Calculated properties

r²SCAN+rVV10 gives CsNO2 [P2_1/c] a density of 3.85 g/cm³, an energy above competing phases of 1 meV/atom and a cohesive energy of 3.87 eV/atom. In the lab, CsNO2 (cubic, Pm-3m) shows a density of 3.5 g/cm³. vdW-DF3-opt2 gives B2O6Pb3 [C2/m] a density of 7.39 g/cm³ and an energy above competing phases of 16 meV/atom. r2SCAN predicts that AlBaPd [P4/nmm] has a density of 5.15 g/cm³, a cohesive energy of 3.86 eV/atom and a states at Fermi level of 0.769 per eV per atom. r2SCAN predicts that Co2NiTa [Ama2] has a density of 12.39 g/cm³, an energy above competing phases of 2 meV/atom, a cohesive energy of 5.70 eV/atom and a states at Fermi level of 0.50 per eV per atom. vdW-DF3-opt2 predicts that I2La2Te [R-3m] has a density of 5.79 g/cm³, an energy above competing phases of 3 meV/atom and a states at Fermi level of 0.55 per eV per atom. r²SCAN+rVV10 gives CdGaI3 [P-31m] a density of 4.25 g/cm³ and a cohesive energy of 2.17 eV/atom. PBE gives PtRb [P6_3/mmc] a density of 6.62 g/cm³, an energy above competing phases of 24 meV/atom, a cohesive energy of 3.15 eV/atom and a states at Fermi level of 0.51 per eV per atom. PBE predicts that Ni2ScY [Fm-3m] has a density of 5.89 g/cm³, an energy above competing phases of 62 meV/atom, a cohesive energy of 4.87 eV/atom and a states at Fermi level of 0.71 per eV per atom.